First-principles data

[r2SCAN on HSE06 geometries] monoclinic ZrO2 (P21/c), Cl on O's site next to Sc on Zr's site, charge -1, spin 1/2, on the O site with 3 Zr at a mean 2.09 Å, about C1 symmetry: total net spin on chlorine atoms = 0.01 electrons, total net spin on oxygen atoms = 0.28 electrons, total net spin on scandium atoms = 0.00 electrons, total net spin on zirconium atoms = 0.70 electrons